1. monoclinic GdAg12Cd11ZnGa11Te36 (#8): r2SCAN+rVV10 formation energy -0.38 eV per atom
2. rhombohedral CuNb8Si2S16F6 (#160): vdW-DF3-opt2 formation energy -1.57 eV per atom
3. CaO2 (Pa-3): HSE06 hybrid DFT formation energy -1.95 eV per atom [expt.: CaO2 (I4/mmm): formation enthalpy = -157.5 kcal/mol]
4. orthorhombic ScFeSi (#62), NM calculation: r2SCAN meta-GGA formation energy -0.52 eV per atom
5. PbTi12Ge11O48 (Cmmm): r2SCAN meta-GGA formation energy -2.48 eV per atom
6. NiPt3Zn4 (Cmmm): r2SCAN meta-GGA formation energy -0.53 eV per atom
7. tetragonal Hf3Ge (#82): r2SCAN meta-GGA formation energy -0.52 eV per atom
8. Ga8Ti7OsO28 (P1): r2SCAN meta-GGA formation energy -2.47 eV per atom
9. orthorhombic Ta3WS8 (#40): r2SCAN+rVV10 formation energy -1.11 eV per atom
10. rhombohedral Rb2La2S3 (#166): vdW-DF-cx formation energy -1.75 eV per atom
11. cubic LiV3O4 (#221): r2SCAN meta-GGA formation energy -2.39 eV per atom
12. hexagonal Ta3W12MoN24 (#193): r2SCAN meta-GGA formation energy -0.70 eV per atom
13. Hf2N2Te (Immm): HSEsol formation energy -1.62 eV per atom
14. hexagonal W4B7N7S8 (#174): r2SCAN meta-GGA formation energy -1.14 eV per atom
15. monoclinic Tl4Sr5O7 (#11): r2SCAN meta-GGA formation energy -2.10 eV per atom
16. rhombohedral Ta3Au2C2 (#166): r2SCAN meta-GGA formation energy -0.49 eV per atom
17. orthorhombic CaGdLuO4 (#62): r2SCAN meta-GGA formation energy -3.59 eV per atom
18. tetragonal FeCo3Al2 (#123): r2SCAN meta-GGA formation energy -0.42 eV per atom
19. orthorhombic LaPtHg6 (#65): r2SCAN meta-GGA formation energy -0.27 eV per atom
20. monoclinic BaAcSiO3N (#14): r2SCAN meta-GGA formation energy -2.88 eV per atom
21. rhombohedral Mg5TeSe3S (#160): HSE06+D3 formation energy -1.41 eV per atom
22. tetragonal La2YbAlBr3 (#123): r2SCAN+rVV10 formation energy -1.46 eV per atom
23. trigonal Hf3Nb3Mo3C8 (#157): r2SCAN meta-GGA formation energy -0.61 eV per atom
24. triclinic RhBi2: optB86b-vdW formation energy -0.18 eV per atom
25. tetragonal Ba4AcIn2SnO10 (#123): r2SCAN meta-GGA formation energy -2.56 eV per atom
26. monoclinic Cu2TiO3 (#12): r2SCAN+U formation energy -1.86 eV per atom
27. trigonal BiCu2SbS4 (#156): r2SCAN+D4 formation energy -0.29 eV per atom
28. orthorhombic Li2MgSiTe4 (#31): HSE06 hybrid DFT formation energy -0.75 eV per atom
29. orthorhombic tungsten monoboride (WB) (#62): r2SCAN meta-GGA formation energy -0.34 eV per atom [expt.: WB (tetragonal, I41/amd): formation enthalpy = -71.1 kJ/mol (298 K)]
30. triclinic Li2Mo3Se4 (#1): r2SCANh formation energy -0.94 eV per atom
31. orthorhombic Rb2Te3 (#71): r2SCAN+rVV10 formation energy -0.87 eV per atom
32. tetragonal Nb4N5 (#87): r2SCAN meta-GGA formation energy -1.23 eV per atom